Calculations on gaseous IrBr (name: iridium monobromide) with ωB97X-D3(BJ) yield a Ir-Br distance of 2.308 Å.